1. amorphous SiO₂ with 4.1×10¹⁴ OH/cm², inhibitor layer of 1-hexyne (bound by BuCCH + H* → C6H11*), 1.45 nm² supercell: r²SCAN+rVV10 (remark: this method missed its lab check on layers' densities and losses; one patch of a glass that a learned potential made; the slab has a lower form; this layer may not form) saturation uptake per unit area, until sites run out or further molecules gain over 0.7 eV less than the first 3.4 molecules per nm²